Simulation summary

crystal	case	method	remark	lower bound on log10 of the ratio of uptake rates, Mo(110) to SiO₂, at 150 °C	lower bound on log10 of the ratio of uptake rates, Mo(110) to SiO₂, at 250 °C	lower bound on log10 of the ratio of uptake rates, Mo(110) to SiO₂, at 350 °C	upper limit of the log10 uptake-rate ratio Mo(110)/SiO₂ at 150 °C	upper limit of the log10 uptake-rate ratio Mo(110)/SiO₂ at 250 °C	upper limit of the log10 uptake-rate ratio Mo(110)/SiO₂ at 350 °C
bare Mo(110) versus amorphous SiO2 with 4.1 OH per nm²	initial uptake of bis(ethylbenzene)molybdenum after the inhibitor pyridine (100 Pa; a layer with a one-molecule gap in each cell wherever it stays), precursor at 10 Pa	transition-state theory on optB88-vdW//r2SCAN+rVV10 (no better than guessing on published processes)	r2SCAN+rVV10 missed its lab check on sticking probabilities; first steps on ideal surfaces, not a film's selectivity; one patch of a glass that a learned potential made; the limits are for a further step that takes 1 s or no time; the slab has a lower form; this approach missed its lab check on selectivity; uptake on Mo(110) is rough; uptake on SiO2 is rough	-14.7	-11.1	-9.3	-11.6	-6.8	-3.5